{"compound": "CdMg3O6Zn2", "space_group": "Pm", "method": "vdW-DF-cx", "theoretical min. direct gap [eV]": 1.284}
{"compound": "TiSSe", "system": "sheet, on the lattice of ZrSSe", "method": "PBEsol", "theoretical min. direct gap [eV]": 0.243}
{"compound": "HfSn3O8", "space_group": "Cmmm", "system": "at 4.5 GPa", "method": "HSE06@PBE", "theoretical min. direct gap [eV]": 2.775}
{"compound": "CGa2S", "space_group": "R3m", "system": "+2% uniaxial deformation along [0001]", "method": "PBE", "theoretical min. direct gap [eV]": 1.067}